DFT results

With rVV10, we obtain for BaSrTeBr2 (P2/m, No. 10) an energy of formation of -2.16 eV per atom.